DFT results

formula	symmetry	functional	result
V$_2$TaMnO$_8$	Cmmm	r²SCAN+U	Mn atomic magnetic moment μ(Mn) 3.43 μB; V atomic magnetic moment μ(V) 0.89 μB
CsKUS3	C2/c	r²SCAN+rVV10	U atomic magnetic moment μ(U) 1.82 μB
PuU$_3$Rb$_2$O$_{12}$	R$\bar{3}$m	r2SCAN	Pu atomic magnetic moment μ(Pu) 3.52 μB
C$_{12}$H$_{16}$N$_4$NiO$_4$S	C2/c	r²SCAN+rVV10	Ni atomic magnetic moment μ(Ni) 1.63 μB
Fe$_9$Ti$_2$Y	R$\bar{3}$m	r2SCAN	Y atomic magnetic moment μ(Y) -0.33 μB; Ti atomic magnetic moment μ(Ti) -1.29 μB
Ga$_2$Co$_{21}$B$_6$	Fm$\bar{3}$m	r2SCAN	Ga atomic magnetic moment μ(Ga) -0.05 μB; B atomic magnetic moment μ(B) -0.09 μB
CrMgCs$_2$Br$_6$	C2/m	r²SCAN+U+rVV10	Cr atomic magnetic moment μ(Cr) 3.58 μB
TaCr3Pt12	P4/mmm	r2SCAN	Ta atomic magnetic moment μ(Ta) 0.03 μB
Sr6InGa	I4/mmm	r2SCAN	Ga atomic magnetic moment μ(Ga) -0.06 μB
CrFeIr6	P4/mmm	r2SCAN	Cr atomic magnetic moment μ(Cr) -2.26 μB; Fe atomic magnetic moment μ(Fe) 3.22 μB
Sn$_2$Y$_4$Sb	I$\bar{4}$2d	r2SCAN	Y atomic magnetic moment μ(Y) 0.13 μB; Sn atomic magnetic moment μ(Sn) -0.05 μB; Sb atomic magnetic moment μ(Sb) -0.03 μB
PtRhFeW	I$\bar{4}$m2	r2SCAN	W atomic magnetic moment μ(W) -0.37 μB; Fe atomic magnetic moment μ(Fe) 2.95 μB; Rh atomic magnetic moment μ(Rh) 0.15 μB; Pt atomic magnetic moment μ(Pt) 0.06 μB
RuTaO4	I41md	r2SCAN	Ru atomic magnetic moment μ(Ru) 0.59 μB
PuCuCs$_2$Br$_6$	C2/m	r²SCAN+rVV10	Pu atomic magnetic moment μ(Pu) 4.79 μB
CrCdF$_6$	R$\bar{3}$	r²SCAN+U	Cr atomic magnetic moment μ(Cr) 1.64 μB
PaI2Br2	Pbam	r²SCAN+rVV10	Pa atomic magnetic moment μ(Pa) 0.87 μB